DFT results

When the aqueous cleavage of the Si-N bond of SiF3-NHSiH3 (a cluster model of silicon nitride) by HF with H3PO4 (3 further explicit waters, etchant at 1 mol/L, its parts already together, an alternative to the lowest path found, associative path) is calculated with PBE0-D3(BJ)/SMD//B3LYP-D4 (remark: this method missed its lab check; rough, as a constrained structure stands in for a saddle; the vibrations don't confirm a saddle; ωB97M-V's Si-N barriers are far below those from measured etch rates), the Gibbs free energy barrier at 25 °C (largest rise from the reactants or any preceding minimum) is 52.1 kJ mol⁻¹.
We ran LDA on PBEsol geometries on randomly placed Si atoms on Co sites in Co (P63/mmc) (12.0 per 100 lattice sites, begun with parallel moments) and found that its N(E_F) is 1.0 states/(eV atom).
We ran r²SCAN + transition-state theory on a-InGaZnO4 with interstitial H (average over samples) (remark: a learned potential made the glass; the activation energy is too high, to judge by measurements) and found that its activation energy for defect diffusion (charge +1, 100–400 °C) is 1.23 eV.
When the reaction Mo(PhEt)2 → C16H19Mo* + H* (by C-H scission, on the surface's metal atoms; Mo(PhEt)2 = bis(ethylbenzene)molybdenum) on bare TiN(100) (1.16 nm² cell) is calculated with rev-vdW-DF2//r²SCAN+rVV10 (remark: not checked against measurements; a structure isn't fully relaxed), the ΔE_r for forming the adsorbed products from the non-interacting reactants is 0.09 eV.
When the etch step (*Si)GeH3 + HCl(g) → *SiH + GeH3Cl(g) (HCl breaking the last Ge-Si back bond) on Si(111), with one H on each top Si atom (1.15 nm² cell) is calculated with r²SCAN+rVV10, the ZPE(TS) − ZPE(adsorbed state) is -0.03 eV, the ΔZPE‡ (separated reactants → TS) is 0.00 eV, the zero-point vibrational energy correction to the adsorption energy before reaction is 0.02 eV and the ZPE(separated products) − ZPE(separated reactants) is 0.05 eV.
When diffusion of the Sc vacancy along the coincidence interface of Al3Sc(111) with Ta-terminated WC-type TaN(0001) (coincidence-site match of 1:4 surface cells, θ = 0°, TaN strain -1.6%, -1.6%) is calculated with DFT-PBEsol (remark: the same calculation in r2SCAN missed its lab check; an idealized interface), the migration barrier along [10-1] is 3.21 eV, the migration barrier along [-12-1] is 3.21 eV, the excess migration barrier over bulk for the easiest direction is -0.31 eV and the migration barrier in the easiest direction minus the bulk's, plus the segregation energy is -0.11 eV.
We ran DD-RSH-CAM on interstitial Cr in 2H-WS2 (P63/mmc) (remark: a lower state may be missing; this method missed its lab check) and found that its maximum stable charge state is 2 e and its lowest stable charge state q is 0.00 e.
We ran ωB97M-V/SMD//B3LYP-D4 with no outer waters and a literature proton hydration energy on the aqueous equilibrium [Sb(OH)3] + H2O ⇌ [Sb(OH)4]⁻ + H⁺ (remark: this method missed its lab check; the method's mean absolute error on like measurements is 4.1 log units) and found that its negative base-10 logarithm of the acid dissociation constant at 25 °C is 15.2 and its standard molar Gibbs energy of reaction at 25 °C is 86.7 kJ mol⁻¹.